Computed values

1. tungsten telluride WTe<sub>2</sub> in Pnnm, orthorhombic: r2SCAN+rVV10 magnetic moment per atom 0.0 μB per atom
2. hafnium zirconium oxide HfZr<sub>2</sub>O<sub>6</sub> in Pbca, orthorhombic: r²SCAN ΔE<sub>f</sub> -3.7 eV atom⁻¹
3. potassium nickel cobalt selenide KNiCoSe<sub>2</sub> in I-4m2, tetragonal: GGA-PBEsol bulk modulus K 45 GPa
4. Ba3Zn2O5 in Cmcm: r²SCAN mean atomic volume 17 Å3/atom
5. Zn<sub>2</sub>Ag<sub>2</sub>SiO<sub>5</sub> in Pc, monoclinic: r²SCAN mean atomic volume 13 Å3/atom
6. wolframite-type InVO4 in P2/c: HSE theoretical lowest direct bandgap 3.04 eV
7. intermetallic Co<sub>2</sub>Pd<sub>3</sub>Be<sub>4</sub> in I4/mmm, tetragonal: r²SCAN mean atomic volume 11 Å3/atom
8. scandium chromium fluoride ScCrF<sub>5</sub> in P-1, triclinic: r2SCAN+U (remark: the magnetic order is undecided) maximum local magnetic moment 3.05 μ_B, saturation magnetization 0.44 T, E(lowest non-FM order) − E(FM) 0.0 meV per magnetic atom
9. V6InGa in Pm-3, (100) surface: r²SCAN specific surface energy 2.0 J/m2
10. NiW2O7 in Pnna: r2SCAN+U+rVV10 (remark: the magnetic order is undecided) magnetic moment per atom 0.0 μB per atom
11. manganese niobium antimonide Mn<sub>2</sub>NbSb in I4/mmm, tetragonal: r²SCAN theoretical density 7.83 g/cm³, energy relative to competing phases 163 meV/atom, E<sub>coh</sub> per atom 3.91 eV atom⁻¹, total density of states (TDOS) at E<sub>F</sub> 0.51 per eV per atom
12. copper platinum chromium sulfide CuPt<sub>3</sub>CrS<sub>5</sub> in P1, triclinic: r2SCAN+rVV10 theoretical density 8.15 g/cm³, energy relative to competing phases 69 meV/atom, E<sub>coh</sub> per atom 4.72 eV atom⁻¹